Crystal	Space group	Case	Functional	Remark	Result
ScYSb$_4$	Amm2	pressure: 1.5 GPa	PBE	-	DOS near E$_F$ (about ±0.2 eV) 0.539 states/eV per atom
PdNi7	Pmmm	-0.75% biaxial strain in the (001) plane	MEAM (force field)	-	average volume per atom 11.4 Å³ per atom
ZrHfSi$_2$O$_8$	C2/m	-	r²SCAN	-	theoretical density 4.927 g/cc; mean nearest-neighbour distance 1.778 Å; lattice parameter a 14.63 Å; lattice parameter b 3.044 Å; c 6.873 Å; conventional unit cell angle β 92.02 deg
AgPd$_6$Fe	P4/mmm	-	PBE	-	net magnetic moment μ 0.61 μB/atom
Mo5Ge3	I4/mcm	+0.8% biaxial strain in the (001) plane	PET-MAD-S 1.6 (machine-learned potential)	-	energy difference ΔE with respect to the unstrained lattice 2.431 meV atom⁻¹; direction-averaged in-plane stress σ$_{ip}$ (positive for tension) 3.232 GPa
pyrochroite MnH2O2	P-3m1	-	LDA	not the ground state	net magnetic moment μ 1.00 μB/atom
Ge$_2$Ga$_2$S$_5$	P-3m1	-	LDA	-	average volume per atom 18.4 Å³ per atom
InAuSTe	R3m	-	PET-OMAD-S (machine-learned potential)	-	polycrystalline shear modulus in the Voigt-Reuss-Hill approximation 9.03 GPa; E$_{Hill}$ 25.42 GPa; single-crystal elastic constant C11 83.12 GPa; single-crystal elastic constant C12 56.05 GPa; single-crystal elastic constant C13 23.18 GPa; single-crystal elastic constant C33 59.68 GPa